DFT results

* bare WC(0001), ending in W, MoCl5 adsorbed on a full inhibitor layer of aniline (bound by aniline → C6H6N* + ½ H2; 3.4 per nm²), 0.88 nm² supercell: r2SCAN+rVV10 (remark: not checked against measurements; the adsorbed precursor is ionized, so this holds only at about one per cell) non-dissociative adsorption energy (negative if bound) -2.51 eV
* clean W(110), (cyclopentadienyl)tris(dimethylamido)hafnium adsorbed on a full inhibitor layer of hexanethiol (bound by HexSH → C6H13S* + ½ H2; 6.1 per nm²), less one molecule per cell,, 1.48 nm² supercell: r2SCAN+rVV10 (remark: not checked against measurements; the reference layer relaxed to a lower form) non-dissociative adsorption energy (negative if bound) -0.77 eV
* bare Co(0001), MoO2Cl2 adsorbed on a full inhibitor layer of acetylacetone (enol) (bound by Hacac → C5H7O2* + ½ H2; 2.7 per nm²), 1.47 nm² cell: r2SCAN+rVV10 (remark: not checked against measurements; the adsorbed precursor is ionized, so this holds only at about one per cell) non-dissociative adsorption energy (negative if bound) -0.73 eV
* a-Al2O3 with a surface OH coverage of 7.2 per nm², bis(tert-butylimido)bis(dimethylamido)molybdenum adsorbed on a full inhibitor layer of bis(dimethylamino)dimethylsilane (bound by SiMe2(NMe2)2 + H* → SiC4H12N* + C2H7N; 1.8 per nm²), 1.11 nm² supercell: rev-vdW-DF2//r2SCAN+rVV10 (remark: not checked against measurements; crowded by its periodic images; one patch of a glass that a learned potential made; the slab has a lower form) non-dissociative adsorption energy (negative if bound) -0.57 eV
* methylated a-SiO2 representing SiOCH, with surface densities of 2.8 nm⁻² for Si-CH3 and 1.4 nm⁻² for OH, bis(ethylcyclopentadienyl)ruthenium adsorbed on a full inhibitor layer of pivalic acid (bound by tBuCOOH + OH* → C5H9O2* + H2O; 0.7 per nm²), 1.45 nm² supercell: ωB97M-V//r2SCAN+rVV10 (remark: not checked against measurements; one patch of a glass that a learned potential made; the slab may have a lower form) non-dissociative adsorption energy (negative if bound) -0.85 eV
* clean Ru(0001), tricarbonyl(2,3-dimethylbutadiene)ruthenium adsorbed on a full inhibitor layer of acetylacetone (enol) (bound by Hacac → C5H7O2* + ½ H2; 2.5 per nm²), 1.57 nm² supercell: optB88-vdW//r2SCAN+rVV10 (remark: not checked against measurements; it binds more strongly between the inhibitors) non-dissociative adsorption energy (negative if bound) -0.94 eV
* amorphous Si3N4 surface with 4.3 NH2 nm⁻² and 4.3 NH nm⁻², tetrakis(dimethylamido)hafnium adsorbed on a full inhibitor layer of butanoic acid (bound by nPrCOOH + NH2* → C4H7O2* + NH3; 4.3 per nm²), less one molecule per cell,, 1.16 nm² supercell: ωB97M-V//r2SCAN+rVV10 (remark: not checked against measurements; one patch of a glass that a learned potential made; the slab has a lower form) non-dissociative adsorption energy (negative if bound) -0.83 eV
* clean TiN(100), chlorotrimethylsilane adsorbed, 1.16 nm² supercell: RPBE//r2SCAN+rVV10 (remark: not checked against measurements; its electronic state is in doubt) non-dissociative adsorption energy (negative if bound) 0.37 eV
* native-oxide model for ruthenium consisting of a disordered RuO2 layer on Ru(0001) with 3.8 OH per square nanometre, tetrakis(dimethylamido)hafnium adsorbed on a full inhibitor layer of acetic acid (bound by AcOH + OH* → C2H3O2* + H2O; 3.8 per nm²), 1.57 nm² supercell: r2SCAN+rVV10 (remark: not checked against measurements; one patch of a glass that a learned potential made) non-dissociative adsorption energy (negative if bound) -1.44 eV
* a-TiO2 with a surface OH coverage of 4.1 per nm², tricarbonyl(trimethylenemethane)ruthenium adsorbed on a full inhibitor layer of butylphosphonic acid (bound by BuPO3H2 + OH* → PC4H10O3* + H2O; 3.4 per nm²), 1.46 nm² supercell: optB88-vdW//r2SCAN+rVV10 (remark: not checked against measurements; one patch of a glass that a learned potential made) non-dissociative adsorption energy (negative if bound) -0.95 eV
* clean Cu(111), RuO4 adsorbed on a full inhibitor layer of 3-hexyne (bound by hexyne → C6H9* + ½ H2; 2.7 per nm²), 1.48 nm² supercell: rev-vdW-DF2//r2SCAN+rVV10 (remark: not checked against measurements; the inhibitors move aside, over an unknown barrier) non-dissociative adsorption energy (negative if bound) -2.53 eV
* amorphous HfO2 with 6.7 OH per nm², tetrakis(dimethylamido)hafnium adsorbed on a full inhibitor layer of 3-hexyne (bound by hexyne + H* → C6H11*; 2.5 per nm²), 1.19 nm² cell: r2SCAN+rVV10 (remark: not checked against measurements; one patch of a glass that a learned potential made) non-dissociative adsorption energy (negative if bound) -0.77 eV
* clean Mo(110), pivalic acid adsorbed, 1.12 nm² supercell: r2SCAN+rVV10 non-dissociative adsorption energy (negative if bound) -2.17 eV
* O-MoF5*-bearing amorphous Ta2O5 surface with 4.7 OH per nm², made by O-H* + MoF6 → O-MoF5* + HF, H2 adsorbed, 1.27 nm² supercell: rev-vdW-DF2//r2SCAN+rVV10 (remark: not checked against measurements; one patch of a glass that a learned potential made; the precursor's own reaction is doubtful; the slab has a lower form) non-dissociative adsorption energy (negative if bound) -0.08 eV
* amorphous MoO3, OH coverage 4.1 nm⁻² (native MoOx model), tetrakis(tert-butoxo)hafnium adsorbed, 1.46 nm² supercell: ωB97M-V//r2SCAN+rVV10 (remark: not checked against measurements; one patch of a glass that a learned potential made) non-dissociative adsorption energy (negative if bound) -1.32 eV
* amorphous WO3, OH coverage 4.1 nm⁻² (native WOx model), (cyclopentadienyl)trimethoxohafnium adsorbed, 1.46 nm² supercell: ωB97M-V//r2SCAN+rVV10 (remark: not checked against measurements; a structure isn't fully relaxed; one patch of a glass that a learned potential made; the adsorbed molecule has a nearly broken bond) non-dissociative adsorption energy (negative if bound) -1.99 eV